Task: estimate the HSE06 on r2SCAN geometries result for a Ga atom (bonded to 4 O; 3.42 Å from the defect) at an O vacancy holding one H (charge -1; as H on metal; the missing O was bonded to 2 In and 1 Ga; nearest metals Ga at 1.5 Å, In at 2.0 Å, In at 2.4 Å, Ga at 3.0 Å and Ga at 3.4 Å) in amorphous InGaO_x (In/Ga = 1/2) (remark: such values missed their lab check; a learned potential made the glass; metals trap two of the electrons, and in HSE06 such forms are almost never as stable as charge +1).
Answer: gallium-71 quadrupolar coupling C_Q -19.9 MHz

Q: What does LAK on r2SCAN geometries give for a Ga atom (bonded to 4 O; 2.91 Å from the defect) at an O vacancy holding one H (charge -1; as H on metal; the missing O was bonded to 2 In and 1 Ga; nearest metals Ga at 2.0 Å, In at 2.6 Å, In at 2.9 Å, Ga at 2.9 Å and Zn at 3.3 Å) in amorphous InGaZnO4 of low density (5.53 g/cm³) (remark: such values missed their lab check; a learned potential made the glass; metals trap two of the electrons, and in HSE06 such forms are almost never as stable as charge +1)?
A: The gallium-71 quadrupolar coupling C_Q is 13.2 MHz.

Task: estimate the LAK on r2SCAN geometries result for a Ga atom (bonded to 5 O at 1.86 to 2.22 Å) in amorphous In-Ga oxide (In:Ga = 1:1) (defect-free, quenched sample 4) (remark: such values missed their lab check; a learned potential made the glass).
Answer: gallium-71 quadrupolar coupling C_Q -19.3 MHz

Q: What does r2SCAN meta-GGA give for a Ga atom (bonded to 5 O; to 6 O without the defect; 2.45 Å from the defect) at interstitial H (charge +1; as a hydroxyl; nearest metals Ga at 2.5 Å, Ga at 2.5 Å, In at 2.6 Å, Ga at 2.7 Å and In at 3.1 Å) in amorphous In-Ga-Zn-O (In:Ga:Zn = 2:2:1) (remark: such values missed their lab check; a learned potential made the glass)?
A: The gallium-71 quadrupolar coupling C_Q is -27.0 MHz and the asymmetry parameter of the nuclear quadrupole interaction is 0.61.